Calculated properties

[DFT-PBEsol] TiPdPb (F-43m), Ga_Pb center, site fraction 1/8: energy of substitution = -0.28 eV
[DFT (r2SCAN)] ScAg2Sb (P4/mmm): near-Fermi-level density of states (DOS, window half-width ≈ 0.4 eV) = 0.280 states/eV per atom
[DFT-PBEsol] BaSr5ZrO8 (Immm): V/N = 17.7 Å³ per atom
[hybrid DFT (HSE06)] In4Ga3P3As4 (Cm), Zn_In center (next to 3 As and 1 P), site fraction 1/12: energy of substitution = 0.59 eV